At the r2SCAN level, crystalline InAlP2 (P-4m2) with 6.8×10²⁰ cm⁻³ of Be impurities at 6.25% Al-site occupancy (ordered-alloy model without spin-orbit coupling, periodic arrangement of neutral dopant atoms, undoped bulk r2SCAN cell dimensions) (remark: not checked against measurements) shows a separation above the conduction band edge of the valley at 0.21 of the way from Γ to Z, undoped host of 0.133 eV, a doping-induced change in the separation from the CB minimum of the conduction valley at 0.21 along Γ→Z of -0.012 eV, an energy of the R conduction valley above the CBM, undoped host of 0.264 eV and a change on doping of the conduction-band valley energy at R relative to EC of -0.034 eV.
At the TASK on r2SCAN geometries level, InAlP2 (P-4m2) with Mg on 6.25% of the In sites (6.8×10²⁰ cm⁻³) (ordered alloy, periodic array of neutral dopants, at the undoped r2SCAN lattice, no spin-orbit coupling) (remark: not checked against measurements) shows a separation above the conduction band edge of the valley at 0.21 of the way from Γ to Z, undoped host of 0.108 eV, a doping-induced change in the separation from the CB minimum of the conduction valley at 0.21 along Γ→Z of -0.005 eV, an energy of the R conduction valley above the CBM, undoped host of 0.103 eV and a change on doping of the conduction-band valley energy at R relative to EC of 0.027 eV.
At the r2SCAN level, 1.4×10²¹ cm⁻³ Be-doped InAlP2 (P-4m2 host, Al-site dopant fraction 12.5%) (ordered-alloy model without spin-orbit coupling, periodic arrangement of neutral dopant atoms, undoped bulk r2SCAN cell dimensions) (remark: not checked against measurements) shows a separation above the conduction band edge of the valley at 0.21 of the way from Γ to Z, undoped host of 0.133 eV, a doping-induced change in the separation from the CB minimum of the conduction valley at 0.21 along Γ→Z of -0.023 eV, an energy of the R conduction valley above the CBM, undoped host of 0.264 eV and a change on doping of the conduction-band valley energy at R relative to EC of -0.064 eV.